{"formula": "CdSnAsP", "sg": "Cc", "case": "at 600 K", "xc": "r2SCAN+rVV10", "a-axis lattice thermal conductivity of a single 100 nm grain [W/(m K)]": 2.1, "κL along b in a single 100 nm grain [W/(m K)]": 2.1, "lattice contribution to the thermal conductivity along c within one grain of size 100 nm [W/(m K)]": 2.1}
{"formula": "orthorhombic In3AsSe3", "sg": "Pmn2_1", "xc": "r2SCAN + spin-orbit coupling", "remark": "The undoped crystal's own electrons and holes change the coefficient by 10 μV/K or more up to 10¹⁸ per cm³ at 600 K and up to 10¹⁹ at 900 K, and the second set's often at heavier doping and lower temperature too. Those values, of which some even have their sign reversed, hang on the gap, and on giving electrons and holes the same relaxation time. r2SCAN usually makes a gap too narrow. HSE06 gives these bands a gap of 1.01 eV", "undoped thermopower at room temperature with ∇T along c [uV/K]": -823, "undoped thermopower at 600 K with ∇T along c [uV/K]": -430, "undoped thermopower at 900 K with ∇T along c [uV/K]": -309}
{"formula": "tetragonal Ag2CdGeS4", "sg": "I-42m", "xc": "r²SCAN", "remark": "without LO-TO splitting", "highest-frequency Γ mode without LO–TO splitting [cm-1]": 372}
{"formula": "C18H28FeN14O2Se2", "sg": "P-1", "xc": "r2SCAN+rVV10", "remark": "without LO-TO splitting", "highest-frequency Γ mode without LO–TO splitting [cm-1]": 3642}